DFT results

Within r²SCAN, SrMgCu₂Ga₂ (space group P3̄m1) is found to have an absolute value of the nuclear quadrupole coupling constant of magnesium of 4.65 MHz, a maximum magnesium nuclear quadrupole resonance (NQR) frequency of 1.39 MHz, an EFG tensor eigenvalue V_zz for Cu of 1.12 ×10²¹ V/m², a (V_xx − V_yy)/V_zz at the Cu site of 0.00, an absolute value of the nuclear quadrupole coupling constant of copper of 5.94 MHz and a maximum copper nuclear quadrupole resonance (NQR) frequency of 2.97 MHz.
Within r²SCAN, Zn₂MnAl₃S₈ (space group R3̄m) is found to have an absolute value of the nuclear quadrupole coupling constant of manganese of 0.534 MHz, a maximum manganese nuclear quadrupole resonance (NQR) frequency of 0.160 MHz, an EFG tensor eigenvalue V_zz for Al of 0.20 ×10²¹ V/m², a (V_xx − V_yy)/V_zz at the Al site of 0.50, an absolute value of the nuclear quadrupole coupling constant of aluminum of 0.707 MHz and a maximum aluminum nuclear quadrupole resonance (NQR) frequency of 0.203 MHz.
CaZnNiF₆ (space group P4₂nm) was studied in r²SCAN+U, where its absolute value of the nuclear quadrupole coupling constant of zinc equals 4.92 MHz, its maximum zinc nuclear quadrupole resonance (NQR) frequency equals 1.47 MHz, its EFG tensor eigenvalue V_zz for Ni equals -0.76 ×10²¹ V/m², its (V_xx − V_yy)/V_zz at the Ni site equals 0.43, its absolute value of the nuclear quadrupole coupling constant of nickel equals 2.97 MHz and its maximum nickel nuclear quadrupole resonance (NQR) frequency equals 1.53 MHz.
CaCoP4O12 (space group C2/c) was studied in r²SCAN+U, where its absolute value of the nuclear quadrupole coupling constant of cobalt equals 93.1 MHz and its maximum cobalt nuclear quadrupole resonance (NQR) frequency equals 18.9 MHz.
Within r²SCAN, Ca₄PdGe (space group C2/c) is found to have an absolute value of the nuclear quadrupole coupling constant of germanium of 28.5 MHz and a maximum germanium nuclear quadrupole resonance (NQR) frequency of 4.74 MHz.
Y₈GaSe₄S₃ (space group R3̄m) was studied in r²SCAN, where its absolute value of the nuclear quadrupole coupling constant of sulfur equals 1.92 MHz and its maximum sulfur nuclear quadrupole resonance (NQR) frequency equals 0.979 MHz.
RbMg₄BiSb₂ (space group P4/mmm) was studied in r²SCAN+rVV10, where its absolute value of the nuclear quadrupole coupling constant of magnesium equals 8.46 MHz, its maximum magnesium nuclear quadrupole resonance (NQR) frequency equals 2.49 MHz, its EFG tensor eigenvalue V_zz for Bi equals 6.45 ×10²¹ V/m², its (V_xx − V_yy)/V_zz at the Bi site equals 0.00, its absolute value of the nuclear quadrupole coupling constant of bismuth equals 65.8 MHz and its maximum bismuth nuclear quadrupole resonance (NQR) frequency equals 11.0 MHz.
CuInS₂ (space group Pnma) was studied in r²SCAN, where its absolute value of the nuclear quadrupole coupling constant of indium equals 38.9 MHz and its maximum indium nuclear quadrupole resonance (NQR) frequency equals 6.12 MHz.
Within r²SCAN, NbS (space group P6̄m2) is found to have an absolute value of the nuclear quadrupole coupling constant of sulfur of 1.49 MHz and a maximum sulfur nuclear quadrupole resonance (NQR) frequency of 0.743 MHz.
Within r²SCAN, CsIO₃ (space group R3m) is found to have an absolute value of the nuclear quadrupole coupling constant of iodine of 873 MHz, a maximum iodine nuclear quadrupole resonance (NQR) frequency of 262 MHz, an EFG tensor eigenvalue V_zz for O of 14.3 ×10²¹ V/m², a (V_xx − V_yy)/V_zz at the O site of 0.08, an absolute value of the nuclear quadrupole coupling constant of oxygen of 8.83 MHz and a maximum oxygen nuclear quadrupole resonance (NQR) frequency of 2.65 MHz.
Within r²SCAN, SrBi2ScO6 (space group R3) is found to have an absolute value of the nuclear quadrupole coupling constant of scandium of 8.69 MHz and a maximum scandium nuclear quadrupole resonance (NQR) frequency of 1.86 MHz.
ScAlPo₃ (space group Ama2) was studied in r²SCAN+rVV10, where its absolute value of the nuclear quadrupole coupling constant of aluminum equals 2.68 MHz and its maximum aluminum nuclear quadrupole resonance (NQR) frequency equals 0.804 MHz.
Sr₃AsBrCl₂ (space group P4/mmm) was studied in r²SCAN+rVV10, where its absolute value of the nuclear quadrupole coupling constant of bromine equals 57.6 MHz, its maximum bromine nuclear quadrupole resonance (NQR) frequency equals 28.8 MHz, its EFG tensor eigenvalue V_zz for Cl equals -4.12 ×10²¹ V/m², its (V_xx − V_yy)/V_zz at the Cl site equals 0.09, its absolute value of the nuclear quadrupole coupling constant of chlorine equals 8.13 MHz and its maximum chlorine nuclear quadrupole resonance (NQR) frequency equals 4.07 MHz.
Sr₄CoRe₂O₁₂ (space group R3̄m) was studied in r²SCAN+U, where its absolute value of the nuclear quadrupole coupling constant of rhenium equals 181 MHz and its maximum rhenium nuclear quadrupole resonance (NQR) frequency equals 54.3 MHz.
Within r²SCAN+rVV10, Rb₂CaCdAs₂ (space group P4̄m2) is found to have an absolute value of the nuclear quadrupole coupling constant of calcium of 0.754 MHz, a maximum calcium nuclear quadrupole resonance (NQR) frequency of 0.161 MHz, an EFG tensor eigenvalue V_zz for Cd of 4.45 ×10²¹ V/m², a (V_xx − V_yy)/V_zz at the Cd site of 0.00, an EFG tensor eigenvalue V_zz for As of -17.3 ×10²¹ V/m² and a (V_xx − V_yy)/V_zz at the As site of 0.73.
Within r²SCAN, ScNbSb (space group Pnma) is found to have an absolute value of the nuclear quadrupole coupling constant of niobium of 37.4 MHz, a maximum niobium nuclear quadrupole resonance (NQR) frequency of 6.13 MHz, an EFG tensor eigenvalue V_zz for Sb of 5.14 ×10²¹ V/m², a (V_xx − V_yy)/V_zz at the Sb site of 0.58, an absolute value of the nuclear quadrupole coupling constant of antimony of 67.5 MHz and a maximum antimony nuclear quadrupole resonance (NQR) frequency of 19.1 MHz.
Within r²SCAN+rVV10, C₁₀H₁₀N₁₂NiO₂ (space group P2₁/c) is found to have an absolute value of the nuclear quadrupole coupling constant of oxygen of 7.59 MHz and a maximum oxygen nuclear quadrupole resonance (NQR) frequency of 2.10 MHz.
La₂MoCrC₃ (space group Cm) was studied in r²SCAN, where its absolute value of the nuclear quadrupole coupling constant of chromium equals 27.3 MHz and its maximum chromium nuclear quadrupole resonance (NQR) frequency equals 14.3 MHz.
Ca2AlGeAs (space group P21/m) was studied in r²SCAN, where its absolute value of the nuclear quadrupole coupling constant of germanium equals 14.1 MHz, its maximum germanium nuclear quadrupole resonance (NQR) frequency equals 2.29 MHz, its EFG tensor eigenvalue V_zz for As equals 12.2 ×10²¹ V/m², its (V_xx − V_yy)/V_zz at the As site equals 0.73, its absolute value of the nuclear quadrupole coupling constant of arsenic equals 91.8 MHz and its maximum arsenic nuclear quadrupole resonance (NQR) frequency equals 49.8 MHz.
Within r²SCAN+rVV10, Cs₂IrI₂Br₄ (space group I4/mmm) is found to have an absolute value of the nuclear quadrupole coupling constant of iodine of 991 MHz, a maximum iodine nuclear quadrupole resonance (NQR) frequency of 297 MHz, an EFG tensor eigenvalue V_zz for Br of 44.0 ×10²¹ V/m², a (V_xx − V_yy)/V_zz at the Br site of 0.08, an absolute value of the nuclear quadrupole coupling constant of bromine of 328 MHz and a maximum bromine nuclear quadrupole resonance (NQR) frequency of 164 MHz.
Within r²SCAN, BaPd₂Si₂ (space group C2/m) is found to have an absolute value of the nuclear quadrupole coupling constant of palladium of 138 MHz, a maximum palladium nuclear quadrupole resonance (NQR) frequency of 39.5 MHz, an EFG tensor eigenvalue V_zz for Si of 2.73 ×10²¹ V/m² and a (V_xx − V_yy)/V_zz at the Si site of 0.42.
Within r²SCAN, TiNbV (space group P4/nmm) is found to have an absolute value of the nuclear quadrupole coupling constant of niobium of 1.77 MHz, a maximum niobium nuclear quadrupole resonance (NQR) frequency of 0.295 MHz, an EFG tensor eigenvalue V_zz for V of 0.34 ×10²¹ V/m², a (V_xx − V_yy)/V_zz at the V site of 0.00, an absolute value of the nuclear quadrupole coupling constant of vanadium of 0.429 MHz and a maximum vanadium nuclear quadrupole resonance (NQR) frequency of 0.092 MHz.
Sc₂MgIn (space group Pmmm) was studied in r²SCAN, where its absolute value of the nuclear quadrupole coupling constant of magnesium equals 3.50 MHz, its maximum magnesium nuclear quadrupole resonance (NQR) frequency equals 1.01 MHz, its EFG tensor eigenvalue V_zz for In equals -13.2 ×10²¹ V/m², its (V_xx − V_yy)/V_zz at the In site equals 0.80, its absolute value of the nuclear quadrupole coupling constant of indium equals 246 MHz and its maximum indium nuclear quadrupole resonance (NQR) frequency equals 38.8 MHz.
Within r²SCAN, LaNiPO (space group P4/nmm) is found to have an absolute value of the nuclear quadrupole coupling constant of nickel of 3.51 MHz, a maximum nickel nuclear quadrupole resonance (NQR) frequency of 1.75 MHz, an EFG tensor eigenvalue V_zz for P of 0.30 ×10²¹ V/m², a (V_xx − V_yy)/V_zz at the P site of 0.00, an EFG tensor eigenvalue V_zz for O of 1.20 ×10²¹ V/m² and a (V_xx − V_yy)/V_zz at the O site of 0.00.